At the r2SCAN-D4//ωB97X-D3(BJ) level, the gas-phase dissociative electron attachment e⁻ + ZnEt(iPr) → ZnEt⁻ + iPr (remark: not checked against measurements) shows a 0 K thermochemical threshold energy of 1.65 eV.